Computed values

- rhombohedral dithallium oxide (Tl₂O) (R3̄m, rhombohedral), two-dimensional structure, number of layers: 2: PBE+D3(BJ) (remark: doubtful) height difference Δz between the highest and lowest atoms 9.347 Å, average spacing between neighboring layers 6.304 Å
- CaH₂O₂, neutral O vacancy defect in a sheet, supercell of 35 atoms: DFT (PBE) height difference Δz between the highest and lowest atoms 4.225 Å, average outward displacement of the defect's nearest neighbors -1.055 Å, maximum host-atom displacement 1.055 Å
- aurous bromide (AuBr), Te-for-Br substitution in a sheet, with 5.56% tellurium: DFT (PBEsol) height difference Δz between the highest and lowest atoms 4.443 Å, average bond length at the dopant site (2 nearest neighbors) 2.544 Å, per-atom area change ΔA/A_0 0.489 %
- zirconium tin sulfide ZrSnS₄, Ga-for-Sn substitution in a sheet, with 16.7% gallium: DFT (PBE) height difference Δz between the highest and lowest atoms 3.360 Å, average bond length at the dopant site (6 nearest neighbors) 2.610 Å, per-atom area change ΔA/A_0 -0.862 %